First-principles data

## YRu4P2 in P42/mnm, (001) surface, 5.6 Å film
r2SCAN results
surface energy: 2.33 J/m2

## Ag1 Br4 H2 Rb1(010) surface in I222, orthorhombic, 12.1 Å film
r2SCAN+D3(BJ)-ATM results
remark: doubtful: the cells may differ in a second way, such as a distortion that only some of them made, so their differences needn't come from the stated change
surface energy: 0.14 J/m2

## Au-Al compound Au5Al in P-62m, hexagonal, (10-10) surface, 17.2 Å film
PBEsol results
surface energy: 1.16 J/m2

## tantalum vanadium carbide (Ta3V2C5) in C2/m, monoclinic, (100) surface, 8.9 Å film
HSE06 results
remark: doubtful: it includes the strain energy of another functional's geometry
surface energy: 3.34 J/m2

## Rh-Sn compound RhSn2 in I4/mcm, tetragonal, (101) surface, 8.5 Å film
rev-vdW-DF2 results
remark: doubtful: it includes the strain energy of another functional's geometry
surface energy: 1.01 J/m2

## Pd-Au compound Pd5Au in C2/m, monoclinic, (010) surface, 4.1 Å film
PET-OMat-S (machine-learned potential) results
surface energy: 1.53 J/m2

## S5 Sc5 Si1(100) surface in C2/m, monoclinic, 5.5 Å film
BEEF-vdW results
remark: doubtful: it includes the strain energy of another functional's geometry
surface energy: 1.51 J/m2

## Co-Al compound Co2Al3 in R-3m, rhombohedral, (10-11) surface, 7.1 Å film
r2SCAN results
surface energy: 1.51 J/m2

## ytterbium gold indium germanide (Yb3AuIn3Ge2) in P-62m, hexagonal, (10-10) surface, 12.6 Å film
PBEsol results
surface energy: 0.94 J/m2

## Ti-Ru-Rh compound Ti2RuRh in Fm-3m, cubic, (110) surface, 4.3 Å film
vdW-DF3-opt1 results
remark: doubtful: it includes the strain energy of another functional's geometry
surface energy: 2.27 J/m2

## B1 La1 N1 Ni1(100) surface in P4/nmm, tetragonal, 7.4 Å film
PBEsol results
surface energy: 1.75 J/m2

## Ir-Rh-Ni-Al compound IrRh2Ni2Al5 in R3m, rhombohedral, (11-20) surface, 6.2 Å film
PET-OMat-S (machine-learned potential) results
surface energy: 1.58 J/m2

## Ge1 Sc6 Te5(010) surface in C2/m, monoclinic, 18.3 Å film
PET-MAD-S 1.6 (machine-learned potential) results
surface energy: 0.65 J/m2

## Au-Cu compound Au2Cu3 in R-3m, rhombohedral, (0001) surface, 7.1 Å film
HSE12 results
remark: doubtful: it includes the strain energy of another functional's geometry
surface energy: 1.22 J/m2
experiment: Cu0.6Au0.4 (alloy): mean surface energy = 0.93 J/m² (1123 K)

## cadmium mercury selenide (CdHgSe2) in Cm, monoclinic, (010) surface, 6.5 Å film
HSE06 results
surface energy: 0.26 J/m2

## Mg-Sc-Pt compound MgSc5Pt4 in P4/mmm, tetragonal, (110) surface, 9.4 Å film
mBEEF results
remark: doubtful: it includes the strain energy of another functional's geometry
surface energy: 1.24 J/m2